Simulation summary

Crystal & Symmetry & System & Theory & Energy difference ΔE with respect to the unstrained lattice [meV per atom] & Average in-plane stress (tensile positive) [GPa] \\
\hline
CaO & P63/mmc & +1.5% biaxial strain in the (0001) plane & PET-MAD-S 1.6 (machine-learned potential) & 5.034 & 3.828 \\